Computed values

With EAM (force field), we obtain for AuAg5Pd8 (C2/m, no. 12) a cell volume per atom of 15.5 Å^3/atom. With PBEsol, we obtain for Cu2Ag2Ru3 (P-1, no. 2) a cell volume per atom of 13.9 Å^3/atom. Calculations on SnCd2S4 (I-42m, no. 121) with r2SCAN yield a cell volume per atom of 26.8 Å^3/atom. Calculations on AuRb4KO2Te (P4/mmm, no. 123) with HSE06 yield a cell volume per atom of 33.5 Å^3/atom. Calculations on Hg2Mg2CsAs3 (Pmmm, no. 47) with PBEsol yield a cell volume per atom of 26.5 Å^3/atom. With r2SCAN, we obtain for MoRbBr6 (R-3m, no. 166) a cell volume per atom of 33.4 Å^3/atom. With r2SCAN+D3(BJ), we obtain for SnSr2O2S2 (C2/m, no. 12) a cell volume per atom of 19.6 Å^3/atom. Calculations on Cs5KH4F2 (C2/m) with PET-MAD-S 1.6 (machine-learned potential) yield a cell volume per atom of 28.5 Å^3/atom.